Simulation summary

Crystal  Space group  Case  Theory  Remark  Result
Ga2 Ge1 S1  I-42d  Hf-for-Ga substitution  the study of a defect in HSE06 (with r2SCAN's lattice and size correction)  -  HSE06 donor ionization energy 0.21 eV; deepest defect level from the nearest band edge (HSE06) 0.21 eV
Cd1 Ga4 P4 S1  R3m  Hf-for-Cd substitution  the study of a defect in HSE06 (with r2SCAN's lattice and size correction)  -  HSE06 donor ionization energy 0.15 eV
KHoO2  R-3m  W on Ho's site  the study of a defect in HSE06 (with r2SCAN's lattice and size correction)  4f levels left out  HSE06 donor ionization energy 1.79 eV; deepest defect level from the nearest band edge (HSE06) 2.42 eV
N6 Sc1 Y5  C2/m  W-for-Y substitution  a hydrogen-like model (on r2SCAN's band mass)  a hydrogen-like estimate  HSE06 donor ionization energy 0.00 eV; deepest defect level from the nearest band edge (HSE06) 0.01 eV
As26 Ga27 N1  P1  Pb-for-Ga substitution  the study of a defect in HSE06 (with r2SCAN's lattice and size correction)  -  HSE06 donor ionization energy 0.42 eV; defect acceptor charge transition level (CTL) relative to EV from the HSE06 hybrid functional 0.84 eV; deepest defect level from the nearest band edge (HSE06) 0.42 eV
ordered Hg0.75Cd0.25Te  P-43m  F interstitial  the study of a defect in HSE06 (with r2SCAN+rVV10's lattice and size correction)  -  HSE06 donor ionization energy 0.02 eV; defect acceptor charge transition level (CTL) relative to EV from the HSE06 hybrid functional 0.32 eV; deepest defect level from the nearest band edge (HSE06) 0.02 eV
As2 Bi4 S3  P-3m1  H interstitial  a hydrogen-like model (on r2SCAN+rVV10's band mass)  a hydrogen-like estimate  HSE06 donor ionization energy 0.00 eV; deepest defect level from the nearest band edge (HSE06) 0.00 eV
ordered Ga0.875Al0.125P  F-43m  Ge-for-Ga substitution  the study of a defect in HSE06 (with r2SCAN's lattice and size correction)  -  HSE06 donor ionization energy 0.21 eV; deepest defect level from the nearest band edge (HSE06) 0.21 eV
ZnInGeAs3  Cm  Ga on Zn's site  a hydrogen-like model (on r2SCAN+rVV10's band mass)  a hydrogen-like estimate  HSE06 donor ionization energy 0.00 eV; deepest defect level from the nearest band edge (HSE06) 0.00 eV
wolframite-type MgMoO4  P2/c  Sc on Mg's site  the study of a defect in HSE06 (with r2SCAN's lattice and size correction)  -  HSE06 donor ionization energy 0.60 eV; deepest defect level from the nearest band edge (HSE06) 0.60 eV
calcium-ferrite-type CaGa2O4  Pnma  Ca vacancy  the study of a defect in HSE06 (with r2SCAN's lattice and size correction)  -  HSE06 donor ionization energy 3.89 eV; defect acceptor charge transition level (CTL) relative to EV from the HSE06 hybrid functional 1.49 eV; deepest defect level from the nearest band edge (HSE06) 1.49 eV
ordered Hg0.25Cd0.75S  P-43m  H interstitial  a hydrogen-like model (on r2SCAN+rVV10's band mass)  a hydrogen-like estimate  HSE06 donor ionization energy 0.01 eV; deepest defect level from the nearest band edge (HSE06) 0.01 eV